rhombohedral BaTiO₃, Rh_Ti defect, dopant-favourable growth limit, (Δμ_Rh, Δμ_Ti) = (-0.9, -8.59) eV with respect to the elements
functional: r2SCAN with HSE06 band edges
remark: the defect may not keep this charge in a larger cell; not checked against measurements
formation energy at the VBM for charge state -3: 9.97 eV

Al7BN8 [Cm, No. 8], Bi substituting for Al, ordered alloy, Wyckoff position 4b coordinated by 4 N atoms at 1.88 Å on average, using elemental reservoirs
functional: hybrid DFT (HSE06)
remark: not checked against measurements
formation energy at the VBM for charge state -2: 16.11 eV

ZrSiO₄ [No. 141], Ptᵢ defect, chemical potentials referenced to the elemental phases
functional: hybrid DFT (HSE06)
remark: a lower state may be missing; a hybrid suits this metal reservoir poorly; not checked against measurements
formation energy at the VBM for charge state 0: 6.15 eV
formation energy at the VBM for charge state -2: 16.19 eV
formation energy at the VBM for charge state -3: 22.49 eV

MgZnSe₂ [No. 115], Fe_Zn defect, ordered alloy, at the chemical-potential limit that minimizes the defect formation energy, μ_Fe = -0.36 eV and μ_Zn = -1.24 eV referenced to the elements
functional: r2SCAN+rVV10 with HSE06 band edges
remark: not checked against measurements
formation energy at the VBM for charge state +1: -0.72 eV
formation energy at the VBM for charge state 0: 0.33 eV
formation energy at the VBM for charge state -1: 3.27 eV
energy of defect formation with the Fermi level at the gap centre: 0.33 eV

rhombohedral YOF [No. 166], Se_F defect, chemical potentials referenced to the elemental phases
functional: hybrid DFT (HSE06)
remark: an unsure finite-size correction; not checked against measurements
formation energy at the VBM for charge state +5: -1.94 eV

Al₄Sb₃As [No. 215], Naᵢ defect, ordered alloy, under the most favorable growth conditions for the defect, Δμ_Na = -0.67 eV relative to the elemental phase
functional: r2SCAN+rVV10 with HSE06 band edges
remark: a lower state may be missing; not checked against measurements
formation energy at the VBM for charge state +1: -0.18 eV
energy of defect formation with the Fermi level at the gap centre: 0.53 eV

α-quartz GeO2 [P3121], interstitial Fe, in the growth that favours it most, with chemical potentials relative to the elements of -0.33 eV for Fe
functional: r2SCAN with HSE06 band edges
remark: a lower state may be missing; not checked against measurements
formation energy at the VBM for charge state +2: -5.29 eV
formation energy at the VBM for charge state +1: -1.30 eV
formation energy at the VBM for charge state 0: 3.65 eV
formation energy at the VBM for charge state -1: 7.97 eV
formation energy at the VBM for charge state -2: 13.60 eV
energy of defect formation with the Fermi level at the gap centre: 0.19 eV

2H-MoTe₂ [No. 194], Sr_Mo defect, dopant-favourable growth limit, (Δμ_Sr, Δμ_Mo) = (-4.04, -0.92) eV with respect to the elements
functional: r2SCAN+rVV10 with HSE06 band edges
remark: the defect may not keep this charge in a larger cell; not checked against measurements
formation energy at the VBM for charge state +1: 4.96 eV

HfZrO4 [P21], Se on O's site, an ordered alloy, on the 2a site with 2 Zr + 1 Hf + 1 O neighbours at a mean 2.21 Å, in the growth that favours it most, with chemical potentials relative to the elements of -0.21 eV for Se and -3.46 eV for O
functional: r2SCAN with HSE06 band edges
remark: an unsure finite-size correction; not checked against measurements
formation energy at the VBM for charge state +4: -3.10 eV

Si₂CN₄ [No. 41], Ir_Si defect, at chemical potentials of 0 eV (Ir) and -2.98 eV (Si) with respect to the elemental reference phases
functional: r2SCAN with HSE06 band edges
remark: the host itself is unstable; the chemical potentials are unsure; an unsure finite-size correction; not checked against measurements
formation energy at the VBM for charge state -3: 16.10 eV
formation energy at the VBM for charge state -4: 21.60 eV
formation energy at the VBM for charge state -5: 28.10 eV

anatase TiO₂ [No. 141], Ni_Ti defect, dopant-favourable growth limit, (Δμ_Ni, Δμ_Ti) = (-1.38, -7.8) eV with respect to the elements
functional: r2SCAN with HSE06 band edges
remark: not checked against measurements
formation energy at the VBM for charge state +4: -0.37 eV

cristobalite-like GeSe₂ [No. 122], Nb_Ge defect, dopant-favourable growth limit, (Δμ_Nb, Δμ_Ge) = (-2.18, -0.06) eV with respect to the elements
functional: r2SCAN+rVV10 with HSE06 band edges
remark: an unsure finite-size correction; not checked against measurements
formation energy at the VBM for charge state -4: 9.99 eV
formation energy at the VBM for charge state -5: 12.65 eV

zincblende CdTe, Mn_Cd defect, dopant-favourable growth limit, (Δμ_Mn, Δμ_Cd) = (-0.23, 0) eV with respect to the elements
functional: r2SCAN+rVV10 with HSE06 band edges
remark: not checked against measurements
formation energy at the VBM for charge state 0: 0.09 eV
energy of defect formation with the Fermi level at the gap centre: 0.09 eV

MgZnO₂ [No. 26], Er_Mg defect, ordered alloy, μ(Er) = 0 eV, μ(Mg) = 0 eV, with μ = 0 for each pure element
functional: r2SCAN with HSE06 band edges + a hydrogenic model with r2SCAN's band mass
remark: the guest's 4f shell is frozen; not checked against measurements
formation energy at the VBM for charge state 0: -0.45 eV

zinc-blende GaP [F-43m], Cr on Ga's site, in the growth that favours it most, with chemical potentials relative to the elements of -0.19 eV for Cr and -0.08 eV for Ga
functional: r2SCAN with HSE06 band edges
remark: not checked against measurements
formation energy at the VBM for charge state +1: 1.02 eV
formation energy at the VBM for charge state 0: 1.50 eV
formation energy at the VBM for charge state -1: 2.71 eV
formation energy at the VBM for charge state -2: 4.69 eV
energy of defect formation with the Fermi level at the gap centre: 1.50 eV

B1 PbSe, Taᵢ defect, optimal growth conditions for doping, Ta at -0.4 eV on a chemical-potential scale where the pure element is 0
functional: r2SCAN+rVV10 with HSE06 band edges
remark: a lower state may be missing; not checked against measurements
formation energy at the VBM for charge state +4: 0.92 eV

ScAl7N8 [Cm], Ir on Sc's site, an ordered alloy, in the growth that favours it most, with chemical potentials relative to the elements of 0 eV for Ir and -3.33 eV for Sc
functional: r2SCAN with HSE06 band edges
remark: the host itself is unstable; the chemical potentials are unsure; an unsure finite-size correction; not checked against measurements
formation energy at the VBM for charge state +3: -0.57 eV
formation energy at the VBM for charge state -3: 17.09 eV
formation energy at the VBM for charge state -4: 22.43 eV

cubic Sc₂O₃, Mo_Sc defect, 8a site, 6-fold coordinated by O, average neighbour distance 2.12 Å, at the chemical potentials giving the lowest formation energy, μ_Mo = 0 eV and μ_Sc = -4.9 eV referenced to the elements
functional: r2SCAN with HSE06 band edges
remark: the defect may not keep this charge in a larger cell; not checked against measurements
formation energy at the VBM for charge state -3: 17.22 eV

orthorhombic Sb₂Se₃ [No. 62], Hᵢ defect, optimal growth conditions for doping, H at -0.71 eV on a chemical-potential scale where the pure element is 0
functional: r2SCAN+rVV10 with HSE06 band edges
remark: a lower state may be missing; not checked against measurements
formation energy at the VBM for charge state +1: 0.34 eV
formation energy at the VBM for charge state -1: 2.25 eV
energy of defect formation with the Fermi level at the gap centre: 1.05 eV

normal spinel MgAl₂O₄, vanadium on the aluminum site, dopant-favourable growth limit, (Δμ_V, Δμ_Al) = (-2.66, -4.32) eV with respect to the elements
functional: r2SCAN with HSE06 band edges
remark: not checked against measurements
formation energy at the VBM for charge state +2: -4.37 eV
formation energy at the VBM for charge state +1: -2.77 eV
formation energy at the VBM for charge state 0: 0.30 eV
formation energy at the VBM for charge state -1: 5.43 eV
energy of defect formation with the Fermi level at the gap centre: 0.30 eV

2H-MoSe₂, Pdᵢ defect, optimal growth conditions for doping, Pd at -0.02 eV on a chemical-potential scale where the pure element is 0
functional: r2SCAN+rVV10 with HSE06 band edges
remark: a lower state may be missing; not checked against measurements
formation energy at the VBM for charge state 0: 1.39 eV
energy of defect formation with the Fermi level at the gap centre: 1.39 eV

zincblende ZnTe, Rh_Zn defect, dopant-favourable growth limit, (Δμ_Rh, Δμ_Zn) = (-0.35, -0.52) eV with respect to the elements
functional: r2SCAN+rVV10 with HSE06 band edges
remark: not checked against measurements
formation energy at the VBM for charge state +2: 1.46 eV
formation energy at the VBM for charge state +1: 1.45 eV
formation energy at the VBM for charge state 0: 1.81 eV
formation energy at the VBM for charge state -1: 3.05 eV
formation energy at the VBM for charge state -2: 5.29 eV
energy of defect formation with the Fermi level at the gap centre: 1.81 eV

cubic BN, Sr_B defect, dopant-favourable growth limit, (Δμ_Sr, Δμ_B) = (-1.38, -1.6) eV with respect to the elements
functional: r2SCAN with HSE06 band edges + a polaron self-interaction correction
remark: not converged with the cell's size; not checked against measurements
formation energy at the VBM for charge state 0: 14.93 eV

MgZn₃Se₄ [No. 215], Moᵢ defect, ordered alloy, under the most favorable growth conditions for the defect, Δμ_Mo = 0 eV relative to the elemental phase
functional: r2SCAN with HSE06 band edges
remark: a lower state may be missing; an unsure finite-size correction; not checked against measurements
formation energy at the VBM for charge state +4: 1.12 eV
formation energy at the VBM for charge state +3: 0.32 eV